First-principles data

When a neutral Sb atom on N's site in clean (0001) surface of AlN with aluminum adatoms in a 2×2 pattern (simulation cell of area 1.00 nm²) is calculated with HSE06-D3(BJ)//r2SCAN+rVV10 (remark: r2SCAN+rVV10 missed its lab check; includes a rearrangement of the surface), the segregation energy from the sixth atomic layer to the second atomic layer (negative if favourable) is -7.62 eV and the segregation energy from the sixth atomic layer to the fourth atomic layer (negative if favourable) is -1.09 eV.
We ran r2SCAN on HSE06 geometries on a complex of a P-on-In antisite defect and substitutional Si on the In site in zincblende InP (charge +2, spin 1/2, about Cs symmetry, nucleus: P with 1 Si at 2.29 Å and 3 In at 2.62 Å, 3.78 Å from the atom with the most spin) and found that its net spin within the atom's Voronoi cell is 0.034 electrons.
When Ar trapped at a vacancy in Ru (P63/mmc, No. 194) (exposed to Ar at a partial pressure of 1 bar, vacancy population equilibrated, in the absence of compound formation) is calculated with r²SCAN (remark: not checked against measurements), the common logarithm of the equilibrium Ar-to-host atom ratio in solid solution at 100 °C is -126.3, the common logarithm of the equilibrium Ar-to-host atom ratio in solid solution at 400 °C is -72.7 and the common logarithm of the equilibrium Ar-to-host atom ratio in solid solution at 800 °C is -47.9.
When an O atom (bonded to 3 Ga; 2.81 Å from the defect) at an O vacancy (charge +2; the missing O was bonded to 3 Ga; nearest metals Ga at 1.9 Å, Ga at 2.2 Å, Ga at 2.3 Å, Ga at 3.0 Å and Ga at 3.5 Å) in amorphous gallium zinc oxide with an atomic Ga:Zn ratio of 5:1 is calculated with r²SCAN (remark: not checked against measurements; a learned potential made the glass; without the cell's charged background, about 0.2 eV higher per unit of positive charge; with the core hole its sign may differ), the ΔEB(O 1s, initial state) with respect to the pristine-film O average is -0.49 eV and the ΔEB(O 1s, initial state) with respect to the same site in the defect-free cell is 0.00 eV.
We ran PBEsol on r2SCAN geometries on the recoil ejection of H from the surface of HF-modified H:Si(100)-(2×1) (0.8 added HF/nm², originally one H per dimer atom) (outward normal impulse on the hydrogen atom, bound to 1 surface silicon atom and recessed 0.01 Å from the highest atom, 1.18 nm² simulation cell at 0 K) (remark: the same calculation in r2SCAN missed its lab check on differences between elements' cohesive energies) and found that its energy to remove a neutral H atom to infinity without relaxation is 3.51 eV.
When a complex of substitutional Ga on the Al site and a N vacancy defect in wurtzite AlN (charge -2, spin 1/2, about Cs symmetry, nucleus: N with 4 Al at 1.88 to 2.01 Å, 2.01 Å from the atom with the most spin, mean of 2 alike) is calculated with r2SCAN on HSE06 geometries, the ¹⁴N nuclear quadrupole coupling constant is 0.47 MHz and the net spin within the atom's Voronoi cell is 0.033 electrons.
When diffusion of As through the fcc Ir lattice is calculated with GGA-PBEsol (remark: the same calculation in r2SCAN missed its lab check), the excess energy of As on a substitutional site over the most favorable As configuration there is 0.00 eV and the relative energy of the substitutional As–vacancy pair on Ir sites, referenced to the most stable As state there is 1.32 eV.
When an O atom (neighbours Ga at 1.86 Å (which has 4 O), In at 2.09 Å (5 O), In at 2.12 Å (6 O)) in amorphous In-Ga oxide (In:Ga = 1:1) (defect-free, quenched sample 8, 1 eV broadening, energy scale calibrated to ZnO's measured peak) is calculated with LAK with a full core hole on r2SCAN geometries (remark: not checked against measurements; a learned potential made the glass), the O K-edge absorption cross section at the 1st of 4 peaks is 1.02 Mb, the O K-edge absorption cross section at the 2nd of 4 peaks is 0.90 Mb, the σ_abs at the 3rd of 4 O K-edge peaks is 0.53 Mb and the absolute height of the 4th of 4 oxygen K-edge XAS peaks is 0.34 Mb.
We ran r2SCAN on HSE06 geometries on substitutional Ge on the Hf site in hafnon (HfSiO4) (charge +1, spin 1/2, about C1 symmetry, nucleus: Ge with 6 O at 1.89 to 2.01 Å, part of the defect, 2.91 Å from the atom with the most spin) (remark: the isotropic part lacks core polarization) and found that its a_iso(⁷³Ge) is -0.49 MHz and its anisotropic ⁷³Ge hyperfine coupling constant b (A∥ = a + 2b) is 0.04 MHz.
We ran r2SCAN+rVV10 on rev-vdW-DF2 geometries on an ordered monolayer of the carboxylic acid C7H5F9O2 (R-COOH → RCOO* + ½ H2, R = 1H,1H,2H,2H-perfluorohexyl) on Ag(111) (clean surface) (molecular coverage 2.32 nm⁻², 1 per periodic cell) (remark: this kind of calculation missed its lab check; such changes were mostly too negative) and found that its work function difference (coated minus uncoated) is -0.42 eV.
We ran PW6B95-D3(BJ)//ωB97X-D3(BJ) on the encounter complex of PtF6 and (CH3)2NNH2 in the gas-phase protolysis yielding Pt(CH3N(CH3)NH)F5 and HF (total spin 1) (remark: not checked against measurements; strong spin-orbit coupling is left out) and found that its enthalpy at 298 K with respect to the infinitely separated reactants is -355.9 kJ/mol.
We ran TASK on missing N atom near the interface of a HfO2 film on GaN(0001) (depth 1.5 Å in GaN, interface 1 = Ga-polar (0001) GaN meeting HfO2, 4 Ga nearest neighbours) (remark: one site in one model; not converged with the cell's size; the same calculation in HSE06 missed its lab check) and found that its Hubbard U of the defect level, U_eff, with q = -1 as the middle charge state is 1.41 eV and its Hubbard U of the defect level, U_eff, with q = -2 as the middle charge state is -0.21 eV.
When the gas-phase protolysis PtHF5 + H2 → PtH2F4 + HF is calculated with CCSD(T)//ωB97X-D3(BJ) (remark: the same calculation in ωB97M-V missed its lab check on activation energies; DFT didn't confirm the whole path; a large T1 diagnostic; a species has a lower, rearranged form; strong spin-orbit coupling is left out; its basis overbinds saddles with such heavy atoms, so the barrier is probably too low), the TS enthalpy at 298 K vs. separated reactants (triplet path, step 2 of 2) is -156.9 kJ/mol.
We ran RPBE on r2SCAN geometries on Cr migration by the vacancy mechanism in NbB2 (P6/mmm) (on Nb's site, paired with a vacancy of Nb) and found that its Cr magnetic moment at the saddle point is 1.22 μ_B.
When a Ga atom (neighbours O at 1.86, 1.86 and 1.88 Å; nearest metal Ga at 2.82 Å; 1.63 Å from the defect) with the most spin in its sphere at an O vacancy with one H 2.3 Å away (charge 0; as H on metal; the missing O was bonded to 2 Ga and 1 Zn; the metals nearest to the vacant site are Ga at 1.6 Å, Zn at 2.6 Å, Ga at 2.9 Å, Zn at 3.4 Å and Ga at 3.4 Å) in amorphous phase of In-Ga-Zn-O with 2:3:1 cation stoichiometry is calculated with HSE06 on r2SCAN geometries (remark: not checked against measurements; a learned potential made the glass; this method's Ga and In couplings were 30 to 70% too small in two measured radicals; the isotropic part lacks core polarization; this form is never the stable one in HSE06), the A_iso(⁶⁹Ga) is 3479 MHz, the principal value of A(⁶⁹Ga) with the smallest magnitude is 3395 MHz, the principal ⁶⁹Ga hyperfine coupling constant of intermediate magnitude is 3396 MHz and the principal value of A(⁶⁹Ga) with the largest magnitude is 3645 MHz.
When the fourth transition state in the aqueous cleavage of the Ti-O bond of Ti(OH)F2-OTi(OH)3 (a cluster model of TiO2) by HF2⁻ (3 further explicit waters, etchant at 1 mol/L, a path on which the metal first binds the new group; at this point: Ti-O breaks) is calculated with B3LYP-D4/C-PCM, the distance between the central Ti and the leaving O is 3.054 angstrom and the imaginary frequency magnitude is 66 1/cm.